[r²SCAN] coincidence interface of B20 CoSi(001) with Ti-terminated TiN(111), matched at 6:15 surface cells, rotated by 0°, TiN strained by 1.5% and -2.4% (remark: not checked against measurements; an idealized interface; the interface was relaxed in a higher electronic state; its electronic or magnetic state is unsure): work of cleaving inside the CoSi, leaving its interfacial layer attached = 3.14 J/m^2